First-principles data

At the r²SCAN level, Ru₂NbY (space group Fm-3m) shows an Y-4d N(EF) per eV per Y atom of 0.058, a Nb-4d N(EF) per eV per Nb atom of 0.18 and a Ru-4d N(EF) per eV per Ru atom of 0.19. According to r²SCAN, Sr3Ir4Al4 (space group I-43m) has a Sr-4d N(EF) per eV per Sr atom of 0.33, an Ir-5d N(EF) per eV per Ir atom of 0.47 and an Al-3p N(EF) per eV per Al atom of 0.37.